First-principles data

formula	case	theory	remark	average O-Al distance in the surface bonds [Å]	average Bader charge on each molecule's largest adsorbed fragment [e]	shift in the slab cell's dipole moment on inhibitor coverage, relative to the uninhibited surface (positive end towards vacuum counted as positive) [e Å]
OH-terminated amorphous Al₂O₃ (7.2 OH nm⁻²)	inhibitor layer of acetic acid (bound by AcOH + OH* → C2H3O2* + H2O), 1.11 nm² cell, 0.9 molecules per nm²	r2SCAN+rVV10	one patch of a glass that a learned potential made; the slab has a lower form	1.99	-0.90	0.40